Calculated properties

Q: What does HSE06 on r²SCAN geometries give for an O atom (bonded to 1 In and 2 Ga; 3.99 Å from the defect) at interstitial H (charge -1; as a hydroxyl; nearest metals Ga at 2.6 Å, Ga at 2.7 Å, Ga at 2.8 Å, Ga at 2.9 Å and Ga at 3.0 Å) in amorphous In-Ga oxide (In:Ga = 1:5) (remark: such values missed their lab check; a learned potential made the glass; metals trap two of the electrons, and in HSE06 such forms are almost never as stable as charge +1; includes a lasting rearrangement of the glass)?
A: The NQCC C_Q for ¹⁷O is 5.31 MHz.

Task: estimate the rev-vdW-DF2 result for an isolated H adatom on the bare ZrN(100) surface (remark: not checked against measurements; the program warned about an electronic state).
Answer: adatom binding energy relative to the free atom (negative = bound) -2.566 eV

Task: estimate the r²SCAN+rVV10 result for a C atom (in a molecule with no bond to the surface; bonded to 2 N) of intact adsorbed 1,3-dimethylimidazol-2-ylidene on hydroxylated α-Al2O3(0001), with 15.3 bridging OH per nm² (coverage 0.73 per nm²).
Answer: r(C-N) 1.36 angstrom and height h above the top non-H atom of the adsorbate-free slab 2.7 angstrom

Task: estimate the PBEsol ΔSCF on r²SCAN+rVV10 geometries result for a Cl atom (bonded to Nb) of intact adsorbed NbCl5 on clean NiAl(110) surface (surface coverage 1.08 nm⁻²) (remark: its lab check passed, but had no case like this; a charge-transfer final state, so the main line may lie higher).
Answer: Cl 2p3/2 binding energy (referenced to the Fermi level, calibrated to one measured line) 197.64 eV

Q: What does HSE06-D3(BJ)//r²SCAN+rVV10 with a CCSD(T) cluster correction give for the reaction O-H* + O-SiMe(OMe)2* → (O)2SiMe(OMe)* + MeOH (later ligand exchange; following O-H* + SiMe(OMe)3 → O-SiMe(OMe)2* + MeOH; the grafted Si is bonded to one O of the surface) on OH-functionalized amorphous SiO₂ (4.1 groups/nm²) (calculated in a cell of 1.45 square nanometers) (remark: r2SCAN+rVV10 missed its lab check on barriers; one patch of a glass that a learned potential made)?
A: The energy barrier is 1.42 eV and the E(TS) − E(adsorbed products) is 1.08 eV.

Task: estimate the HISS result for a pair made of Zn on the Ga site and N incorporated on the O sublattice (Zn_{Ga}–N_{O}) in InGaZnO₄ (space group P2/m) (cation-ordered model, O sublattice site surrounded by 2 Ga + 2 Zn at 1.99 Å on average, spin moment 2 μB at charge +2 and 1 μB at charge +1, higher-energy local minimum at charge +1) (remark: one charge is never the lowest (negative U); such barriers missed their lab check, and real ones can be far lower).
Answer: classical electron-capture energy barrier from the crossing of the configuration-coordinate curves, initial charge +2 0.00 eV, ΔE_b for e⁻ capture (Marcus), initial charge state +2 0.00 eV, height of the crossing point above the initial-state minimum in the configuration coordinate diagram, hole capture at q = +1 0.19 eV and Marcus hole-capture barrier, q = +1 0.12 eV

Q: What does r²SCAN give for Pd at an interstitial site (Pdᵢ) in argutite (GeO₂) (remark: the spin is unsure; a lower state may be missing)?
A: The m_loc(Pd), q = +1, PAW-sphere projection is 0.64 Bohr magnetons.

Q: What does DD-PBE0 give for O interstitial in 3:1:2 (In:Ga:Zn) amorphous In-Ga-Zn oxide (averaged over sites) (remark: a learned potential made the glass; not checked against measurements; it may sooner change its charge at most sites; a lower hop is often missed)?
A: The lowest single-hop barrier (charge 0, the O-O bond passes to another pair of O) is 1.43 eV.

Task: estimate the PBEsol result for Zn migration along the Σ9 (114)[11̄0] symmetric tilt GB of bcc Mo (remark: the same calculation in r2SCAN missed its lab check).
Answer: energy penalty for substitutional occupancy by Zn relative to its most stable state there 0.00 eV, substitutional zinc–molybdenum vacancy pair energy relative to the most stable zinc state there 1.51 eV and energy of the Zn interstitial/interstitialcy relative to the lowest-energy Zn configuration there 1.05 eV

Q: What does ωB97M-V/SMD//B3LYP-D4 give for the second transition state in the aqueous cleavage of the Si-N bond of SiF3-N(SiH3)2 (a cluster model of silicon nitride) by F⁻ (6 further explicit waters, etchant at 1 mol/L, associative path; at this point: Si-O forms)?
A: The Si–N(leaving group) Wiberg bond index is 0.70, the partial charge on the central Si from IAO population analysis is 1.97 e, the intrinsic atomic orbital (IAO) charge of the departing nitrogen is -1.33 e and the WBI of the forming Si–O bond is 0.09.

Q: What does r²SCAN+rVV10 give for a P atom (bonded to 3 H, and to Ge of the surface) of intact adsorbed PH3 on clean Ge(100)-p(2×2) surface with asymmetric dimers (surface coverage 0.78 nm⁻²)?
A: The r(P-H) is 1.41 angstrom, the adsorbate–surface P–Ge bond length is 2.39 angstrom and the height h above the top non-H atom of the adsorbate-free slab is 1.4 angstrom.

Task: estimate the ωB97M-V/SMD//B3LYP-D4 with no outer waters result for the anation of [CoI(H₂O)₅]⁺ by I⁻ to yield [CoI₂(H₂O)₄] and H₂O in aqueous medium (remark: this method missed its lab check; the method's mean absolute error on like measurements is 9.3 log units).
Answer: log K for binding at 25 °C 1.0 and standard reaction free energy ΔG° at 25 °C -5.6 kJ mol⁻¹